* C15H14ClN (Cc): r2SCAN+rVV10 shifted to the HSE06 gap long-wavelength index of refraction 1.84, high-frequency dielectric constant ε∞ 3.38, n(589 nm) 1.93, long-wavelength birefringence 0.499, birefringence value (Δn) at λ = 589 nm 0.637, Abbe no. 11
* UHBr2 (R3m): r2SCAN+rVV10 shifted to the HSE06 gap long-wavelength index of refraction 2.17, high-frequency dielectric constant ε∞ 4.72, n(589 nm) 2.39, long-wavelength birefringence 0.174, birefringence value (Δn) at λ = 589 nm 0.357, direct-transition absorption onset at α = 1 × 10⁴ cm⁻¹ 2.26 eV
* AgGaSeS (I212121): r2SCAN shifted to the HSE06 gap long-wavelength index of refraction 2.55, high-frequency dielectric constant ε∞ 6.49, n(589 nm) 2.83, long-wavelength birefringence 0.051, birefringence value (Δn) at λ = 589 nm 0.091, direct-transition absorption onset at α = 1 × 10⁴ cm⁻¹ 2.00 eV
* SrYCuS3 (Cmcm): r2SCAN shifted to the HSE06 gap long-wavelength index of refraction 2.40, high-frequency dielectric constant ε∞ 5.77, n(589 nm) 2.54, long-wavelength birefringence 0.078, birefringence value (Δn) at λ = 589 nm 0.087, direct-transition absorption onset at α = 1 × 10⁴ cm⁻¹ 2.93 eV